Mg substituting for Ru in amorphous Ru₇₂B₂₈, site average | RPBE on r2SCAN geometries (remark: not checked against measurements; a learned potential made the glass; only 1 site gave a value; sites were chosen for an easy hop of the host's atom) | E_m (hop into adjacent Ru vacancy): 0.27 eV
gaseous Zr(NH2)2(NMe2), name: diamido(dimethylamido)zirconium | binary-encounter-Bethe (BEB) theory on G0W0 levels//ωB97X-D3(BJ) (remark: not checked against measurements) | k_ion (Maxwellian electrons, k_BT = 2 eV): 2.3e-15 m³/s | k_ion (Maxwellian electrons, k_BT = 3 eV): 1e-14 m³/s | k_ion (Maxwellian electrons, k_BT = 5 eV): 4.3e-14 m³/s | k_ion (Maxwellian electrons, k_BT = 10 eV): 1.7e-13 m³/s
gas-phase reaction Al(N(CH₃)₂)3 + NH₂ → Al(CH₃NCH₂)(N(CH₃)₂)2 + NH₃ | r2SCAN-D4//ωB97X-D3(BJ) | heat of reaction ΔH at 298 K: -69.5 kJ/mol
α-aluminium oxide (R-3c), Cl-F pair (ClO–FO), q = -1, S = 1/2, approximately C1 symmetry | DD-PBE0 on HSE06 geometries (remark: this charge is never the stable one) | sum of Al atomic spin populations: 0.69 electrons | sum of Cl atomic spin populations: 0.02 electrons | sum of F atomic spin populations: 0.05 electrons | sum of O atomic spin populations: 0.24 electrons
reaction Al(N(CH3)2)3* → Al(N(CH3)2)2* + N(CH3)2* on Al-terminated D023-ZrAl3(110) | rev-vdW-DF2 (remark: this method missed its lab check) | energy barrier for the surface reaction from the adsorbed initial state: 0.57 eV | transition-state energy relative to the gas-phase reactant: -2.32 eV
W(110)-(2×1)-O with O in threefold hollows at half-monolayer coverage, band of the rock of CH3 bonded to Si (mixed with the antisymmetric Si-C stretch of CH3 bonded to Si; the 2nd highest in wavenumber of 3 such; 2 modes per cell) at the reacting site after the step SiMe3(NMe2) → SiMe3* + NMe2*, simulation cell of 1.1 nm² | r2SCAN+rVV10 (remark: such values missed their lab check in r2SCAN+rVV10; the product may have lower forms) | harmonic freq. (intensity-weighted avg.): 758 cm-1 | harmonic wavenumber with deuterium substituted for hydrogen: 621 cm-1
SiF₂ on Ir(100) | r2SCAN+rVV10//rev-vdW-DF2 (remark: the same calculation in rev-vdW-DF2 missed its lab check) | adsorption energy E_ads (negative = bound): -4.00 eV | E_form (ref. HF(g), SiH₄(g), H₂(g)): -4.86 eV
F/Si(100) at a coverage of 13.5 atoms/nm² (starting from the clean p(2×2) buckled-dimer surface), one impact of a neutral 50 eV Ar atom, polar angle 30° from the surface normal, flight line 1.53 Å from F 1.0 Å over the top and 1.74 Å from F 0.9 Å over the top, slab temperature 0 K, depth = distance below the highest host atom, negative if above | r2SCAN molecular dynamics (remark: one trajectory, not a mean) | ΔE_pot(t = 453.1 fs): 18.73 eV | ΔE_pot(t = 493.2 fs): 17.95 eV | ΔE_pot(t = 698.8 fs): 14.37 eV
In-Ga-Zn oxide (amorphous, 1:2:1 metal atomic ratio), O atom (bonded to 1 In and 2 Ga; 3.03 Å from the defect) at interstitial H (charge -1; as a hydroxyl; nearest metals Zn at 2.5 Å, Zn at 2.5 Å, Ga at 2.6 Å, Ga at 2.6 Å and Ga at 2.9 Å) | r2SCAN (remark: such values missed their lab check; a learned potential made the glass; metals trap two of the electrons, and in HSE06 such forms are almost never as stable as charge +1; includes a lasting rearrangement of the glass) | ¹⁷O NMR quadrupolar coupling parameter C_Q: -4.68 MHz | η (EFG): 0.62
indium(III) phosphide (InP), substitutional Mn impurity at the In site (MnIn), charge -1, spin 5/2, about Td symmetry, nucleus: In with 4 P at 2.54 to 2.57 Å, 4.14 Å from the atom with the most spin, mean of 12 alike | r2SCAN on HSE06 geometries | N↑ − N↓ in the atom's Voronoi cell: 0.013 electrons
a shorted capacitor of wurtzite Ga0.67Sc0.33N (0001) between CoAl(110) electrodes, 8 cation planes thick, ordered alloy with zigzag chains of the rarer cation, CsCl-type CoAl strained to fit the film, abrupt single-domain model, at the interface that the polarization points away from | r2SCAN+rVV10 (remark: not checked against measurements; the electrode is strained by up to 6.6%) | interfacial N–Co contact density (N in the film, Co in the electrode): 9.4 per nm² | shortest distance from a film nitrogen atom to an electrode cobalt atom: 1.99 Å | average N–Co contact length (N in the film, Co in the electrode): 2.11 Å | interfacial N–Al contact density (N in the film, Al in the electrode): 7.0 per nm² | shortest distance from a film nitrogen atom to an electrode aluminum atom: 2.06 Å | average N–Al contact length (N in the film, Al in the electrode): 2.11 Å
gaseous NiMe2(cod), name: (1,5-cyclooctadiene)dimethylnickel | binary-encounter-Bethe (BEB) theory on G0W0 levels//ωB97X-D3(BJ) (remark: not checked against measurements) | total electron-impact ionization cross section Q_ion(8 eV): 0.117 Å² | total electron-impact ionization cross section Q_ion(10 eV): 0.941 Å² | total electron-impact ionization cross section Q_ion(12 eV): 2.05 Å² | total electron-impact ionization cross section Q_ion(15 eV): 5.41 Å² | total electron-impact ionization cross section Q_ion(20 eV): 12.1 Å² | total electron-impact ionization cross section Q_ion(30 eV): 22.1 Å²
non-crystalline Ga-Zn oxide of metal composition Ga:Zn = 5:1, O atom (bonded to 3 Ga; 3.78 Å from the defect) at an O vacancy (charge +2; the missing O was bonded to 2 Ga and 1 Zn; nearest metals Ga at 2.1 Å, Ga at 2.5 Å, Zn at 2.6 Å, Ga at 2.9 Å and Ga at 3.3 Å) | LAK on r2SCAN geometries (remark: such values missed their lab check; a learned potential made the glass; includes a lasting rearrangement of the glass; the sign means little, as η is near 1) | ¹⁷O NMR quadrupolar coupling parameter C_Q: 3.92 MHz
AlN(10-10) (clean surface), C atom (in C6H16NSi; bonded to 3 H and C; C-C 1.54 Å; one of 3 alike) of reacted SiH3(NiPr2) (split into C6H16NSi (on Al and N) and H (on Al)), adsorbed at a surface density of 1.08 × 10¹⁴ per cm² | PBEsol ΔSCF on r2SCAN+rVV10 geometries (remark: not checked against measurements; other products may be lower) | BE(C 1s) − BE(C 1s, C bonded to 3 H and C in SiH₃(NiPr₂) gas): -0.02 eV
4H-SiC (P63mc), Cl on C's site next to vanadium (V, which isn't a vacancy) on Si's site, 4H polytype, charge +1, spin 3/2, on the quasi-cubic site of C and the quasi-cubic site of Si, about Cs symmetry, nucleus: Si with 3 C at 1.83 to 1.84 Å, 1 Cl at 2.55 Å and 2 Si at 2.61 to 2.63 Å, 4.05 Å from the atom with the most spin | r2SCAN on HSE06 geometries | N↑ − N↓ in the atom's Voronoi cell: 0.357 electrons
AbbA BccB stacking of GaSe-type Ga₂SeTe (Te-Ga-Ga-Se from the bottom) on GaSe-type Ga₂SeTe (Se-Ga-Ga-Te from the bottom), stacking order: bottom → top, anions: uppercase | HSE06-D3(BJ) on r2SCAN+rVV10 geometries (remark: not checked against measurements) | electrostatic potential of the top vacuum region relative to the bottom one: -28.5 mV